Calculated properties

formula	space group	case	method	electron POP scattering rate at 600 K (undoped crystal) [per ps]	n-type Seebeck coefficient S (10¹⁹ cm⁻³, 600 K, AMSET) [uV/K]
CdSbP	P4122	temperature: 600, bands: hse06, carriers: electrons, doping: 19	AMSET without the carriers' screening of phonons (r²SCAN's bands fitted to HSE06's, with spin-orbit coupling)	61.0	-267
tetragonal CuZnAuSiTe4	I-4, no. 82	temperature: 600, bands: hse06, carriers: electrons, doping: 19	AMSET without the carriers' screening of phonons (r²SCAN's bands fitted to HSE06's, with spin-orbit coupling)	26.3	-278
AgTe4	C2	temperature: 600, bands: hse06, carriers: electrons, doping: 19	AMSET without the carriers' screening of phonons (r²SCAN's bands fitted to HSE06's, with spin-orbit coupling)	45.6	-371
monoclinic ordered Cd0.25Zn0.75Sb2	P2_1, no. 4	temperature: 600, bands: hse06, carriers: electrons, doping: 19	AMSET without the carriers' screening of phonons (r²SCAN's bands fitted to HSE06's, with spin-orbit coupling)	19.3	-471
orthorhombic LiInSb4	Pnma, no. 62	temperature: 600, bands: hse06, carriers: electrons, doping: 19	AMSET without the carriers' screening of phonons (r²SCAN's bands fitted to HSE06's, with spin-orbit coupling)	44.2	-346
orthorhombic CsGaSb3As	Pnma, no. 62	temperature: 600, bands: hse06, carriers: electrons, doping: 19	AMSET without the carriers' screening of phonons (r²SCAN's bands fitted to HSE06's, with spin-orbit coupling)	60.8	-425